Computed values

Calculations on InGa5P6 [P-4m2] with optB88-vdW yield a calculated largest energy gap near the Fermi level of 1.473 eV and a calculated HOMO-LUMO energy gap ΔEHL of 1.473 eV.